Calculated properties

K2 Mn4 S5 (No. 12) was studied in DFT-r2SCAN, where its density equals 2.72 g/cm³, its energy above competing phases equals 34 meV/atom and its cohesive energy equals 3.91 eV/atom.

Within DFT-HSE06, O6 Pa1 Rb2 W1 (No. 225) is found to have a theoretical band gap of 1.35 eV.

Within DFT-r2SCAN, Cr1 Cs1 K1 O4 (No. 156) is found to have a formation energy of -2.14 eV/atom.

KAuTe (P-6m2) was studied in DFT-r2SCAN, where its magnetic moment equals 0.00 μB/atom.